{"formula": "copper", "sg": "Fm3̄m, No. 225", "case": "freestanding 1.86-nm-thick (111)-oriented thin film, 9 ML thick", "xc": "RPBE on rescaled r2SCAN geometries", "electronic density of states at the Fermi energy, N(EF) [states/(eV atom)]": 0.324}
{"formula": "C2H4 adsorbed on W(110)", "xc": "RPBE//rev-vdW-DF2", "remark": "the same calculation in rev-vdW-DF2 missed its lab check", "adsorbate binding energy (negative = attractive) [eV]": -1.05, "formation energy with CH₄(g) and H₂(g) as reference states [eV]": 1.37}